Li<sub>4</sub>Al<sub>2</sub>GaBSe<sub>8</sub> (C2, No. 5)
functional: r²SCAN+rVV10
remark: doubtful: it includes the strain energy of another functional's geometry
energy of mixing ΔE<sub>mix</sub> (reference states: Li<sub>2</sub>AlBSe<sub>4</sub> and Li<sub>2</sub>AlGaSe<sub>4</sub>, both in space group I-4): 8.568 meV/atom